r2SCAN meta-GGA run on cubic ordered Ba0.5Sr0.5MnO3 (Fm-3m, #225) finished: theoretical energy band gap = 0.91 eV
r2SCAN meta-GGA run on monoclinic AlB2Mn2PtRh4 (P2/m, #10) finished: theoretical energy band gap = 0.00 eV
HSE06 hybrid DFT run on elpasolite Cs2F6LuNa finished: theoretical energy band gap = 8.85 eV
HSE06 hybrid DFT run on PbHgTe2 (Pnma) finished: theoretical energy band gap = 1.29 eV
HSE06 hybrid DFT run on rhombohedral calcium nitride bromide (Ca2NBr) (R-3m, #166) finished: theoretical energy band gap = 3.52 eV
HSE06 hybrid DFT run on orthorhombic KSbSr (Pnma, #62) finished: theoretical energy band gap = 2.05 eV
r²SCAN+rVV10 run on Rb2AuScCl6 (Fm-3m) finished: theoretical energy band gap = 2.29 eV
HSEsol run on monoclinic ordered ZrI1.25Br0.75 (Pm, #6), spin-paired calculation finished: theoretical energy band gap = 0.65 eV